Calculated properties

We ran PBEsol on a neutral Be vacancy in Be2 F5 Rb1 (C2) (32-atom cell, from the pure elements) and found that its ΔE_f is 11.4 eV. We ran r2SCAN on Ba2 Ir1 O6 Sr1 (C2/m) and found that its highest spin magnetic moment among all atomic sites is 1.642 Bohr magnetons. We ran LDA on the (001) surface plane of C3 Sc2 W2 (C2/m) (5.2 Å film) and found that its vacuum work function is 4.8 eV. When As2 Ba4 Cl1 I1 (P2/m) is calculated with HSE12s, the theoretical largest eigenvalue gap in the neighborhood of the Fermi level is 1.697 eV and the theoretical HOMO-LUMO gap is 1.697 eV. When Ru substituting for Ir (next to 8 Ir and 4 Ni) in Ir3Ni4 (I4/mmm) (1 in 15) is calculated with r2SCAN, the cell parameter a is 2.667 angstrom, the lattice constant c is 23.89 angstrom, the average nearest-neighbor distance at the 12-coordinate dopant site is 2.627 angstrom and the relative change in volume per atom is -0.153 %. When a Ge atom occupying a Ga lattice site (site 4 of 7) in Al1 Ga7 S1 Se7 (P3m1) (1 in 21) is calculated with r²SCAN+rVV10, the theoretical HOMO-LUMO gap is 0.000 eV. We ran HSE06 on a neutral Mg vacancy in Mg6 O8 Si1 (Fm-3m) (60-atom cell) and found that its theoretical largest eigenvalue gap in the neighborhood of the Fermi level is 5.850 eV, its theoretical HOMO-LUMO gap is 0.303 eV, its net μ_spin per cell is 2 Bohr magnetons and its highest spin magnetic moment among all atomic sites is 0.350 Bohr magnetons. When the (010) surface plane of C2 Cs1 K1 (Pnma) (8.8 Å film) is calculated with SG4, the IP is 3.2 eV. When Ba2 Pd1 Pt3 Zn4 (P-4m2) is calculated with r²SCAN+SOC, the N(E) within ~0.4 eV of E_F is 0.322 states/eV per atom. When the (11-20) surface plane of Ca1 Ge1 Zn1 (P6_3/mmc) (4.2 Å film) is calculated with PBEsol, the IP is 2.8 eV. When a Cu atom occupying a Ni lattice site in Al7 Ni1 (Fm-3m) (1 in 4) is calculated with MACE-MPA-0 (machine-learned potential), the ΔE_sub is 0.5 eV. We ran HSE06 on the (100) surface plane of Ag2 Hg1 Se4 Si1 (I-42m) (14.6 Å film) and found that its electron affinity is 5.1 eV.